Calculated properties

According to HSE06, ZnV4GaC2 (space group P-6m2) has an enthalpy of formation of -0.56 eV per atom.

At the r2SCAN+rVV10 level, tetragonal CsHSe (space group No. 107) shows an enthalpy of formation of -0.81 eV per atom. In the lab, CsHSe (Pm-3m) shows a formation enthalpy of -36.7 kcal/mol (298 K).

At the LDA level, Cd6S3SeTe2 (space group P3m1) (remark: doubtful: it includes the strain energy of another functional's geometry) shows an enthalpy of formation of -0.50 eV per atom.

According to r2SCAN, orthorhombic CaBiN (space group No. 59) has an enthalpy of formation of -0.57 eV per atom.